We ran DFT (r2SCAN) on orthorhombic Ga5InPt3 in Imm2, No. 44 and found that its magnetic moment is 0.00 μ_B/atom. When orthorhombic AgY2KTe4 in Cmcm, No. 63 is calculated with r2SCAN+rVV10, the magnetic moment is 0.00 μ_B/atom. We ran r2SCAN+rVV10 on orthorhombic GaCuAgBS4 in P222_1, No. 17 and found that its magnetic moment is 0.00 μ_B/atom. We ran r2SCAN+rVV10 on monoclinic bismuth tungstate in C2/m, No. 12 and found that its magnetic moment is 0.00 μ_B/atom. We ran DFT (r2SCAN) on orthorhombic Zn2AgLi3Ge2O8 in P222, No. 16 and found that its magnetic moment is 0.00 μ_B/atom. When tetragonal CuNi2H3 in I4/mmm, No. 139 is calculated with DFT (r2SCAN), the magnetic moment is 0.00 μ_B/atom. We ran r2SCAN+rVV10 on CaAg2SnO4 in C2/c and found that its magnetic moment is 0.00 μ_B/atom. We ran DFT (r2SCAN) on tetragonal Li2PoO4 in P4_122, No. 91 and found that its magnetic moment is 0.00 μ_B/atom. When tetragonal CoSr2N2 in I4/mmm, No. 139 is calculated with DFT (r2SCAN), the magnetic moment is 0.00 μ_B/atom. When trigonal Al6CuNi3 in P3m1, No. 156 is calculated with DFT (r2SCAN), the magnetic moment is 0.00 μ_B/atom. When Y4Cd3F18 in I-43m is calculated with DFT (r2SCAN), the magnetic moment is 0.00 μ_B/atom. We ran DFT (r2SCAN) on rhombohedral Mo2OS3 in R3m, No. 160 and found that its magnetic moment is 0.00 μ_B/atom. When tetragonal Ga3AuAs2Te2 in P-4m2, No. 115 is calculated with DFT (r2SCAN), the magnetic moment is 0.00 μ_B/atom. We ran DFT (r2SCAN) on rhombohedral Al2In2Ti6N3 in R-3m, No. 166 and found that its magnetic moment is 0.00 μ_B/atom. We ran r2SCAN+rVV10 on tetragonal Cd10Mg4SiTe16 in I-42m, No. 121 and found that its magnetic moment is 0.00 μ_B/atom. When tetragonal Pd9Nb2Y in I4/mmm, No. 139 is calculated with DFT (r2SCAN), the magnetic moment is 0.00 μ_B/atom. When Tl2SnB6O12 in R-3 is calculated with DFT (r2SCAN), the magnetic moment is 0.00 μ_B/atom. We ran hybrid DFT (HSE06) on triclinic ordered Ga0.5Al1.5O3 in P-1, No. 2 and found that its magnetic moment is 0.00 μ_B/atom. We ran r2SCAN+rVV10 on rhombohedral Ca4P2I in R-3m, No. 166 and found that its magnetic moment is 0.00 μ_B/atom. When ErMgAu in P-62m is calculated with DFT (r2SCAN) (remark: 4f moments left out), the magnetic moment is 0.00 μ_B/atom. We ran r2SCAN+rVV10 on Ba3NiScGeO4 in P4/nmm and found that its magnetic moment is 0.00 μ_B/atom. We ran DFT (r2SCAN) on RbKSe in F-43m and found that its magnetic moment is 0.00 μ_B/atom. When tetragonal ordered ZnSn0.5Si0.5As2 in I-4, No. 82 is calculated with r2SCANh, the magnetic moment is 0.00 μ_B/atom. When orthorhombic Sn5In2Ru8Ta3BaCs in Pmm2, No. 25 is calculated with r2SCAN+rVV10 (remark: the magnetic order is undecided), the magnetic moment is 0.01 μ_B/atom. When monoclinic MgAgGe22O46 in P2/m, No. 10 is calculated with r2SCANh (remark: the magnetic order is undecided), the magnetic moment is 0.01 μ_B/atom. When tetragonal BeCo4GeB2 in I4/mcm, No. 140 is calculated with DFT (r2SCAN) (remark: the magnetic order is undecided), the magnetic moment is 0.00 μ_B/atom. When rhombohedral Ag4CsSb2 in R-3m, No. 166 is calculated with r2SCAN+rVV10, the magnetic moment is 0.00 μ_B/atom. When hexagonal Ni3Th in P6_3/mmc, No. 194 is calculated with r2SCAN+rVV10, the magnetic moment is 0.00 μ_B/atom. We ran revTPSS on monoclinic In3Ni8MgN2 in P2/m, No. 10 and found that its magnetic moment is 0.00 μ_B/atom. When triclinic NaMn11Ge11O36C in P1, No. 1 is calculated with hybrid DFT (HSE06) (remark: the magnetic order is undecided), the magnetic moment is 0.07 μ_B/atom. When trigonal lanthanum oxytelluride in P-3m1, No. 164 is calculated with DFT (r2SCAN), the magnetic moment is 0.00 μ_B/atom. We ran hybrid DFT (HSE06) on Ni5Sb4O15 in P-3 and found that its magnetic moment is 0.00 μ_B/atom.